First-principles data

* amorphous InGaZnO4, Zn atom (bonded to 5 O; 2.40 Å from the defect) at interstitial H (charge -1; as a hydroxyl; nearest metals Zn at 2.4 Å, In at 2.6 Å, In at 2.6 Å, Zn at 2.8 Å and In at 3.2 Å): HSE06 on r2SCAN geometries (remark: such values missed their lab check; a learned potential made the glass; it may ionize in a larger cell; metals trap two of the electrons, and in HSE06 such forms are almost never as stable as charge +1; includes a lasting rearrangement of the glass) QCC C_Q for Zn-67 -15.0 MHz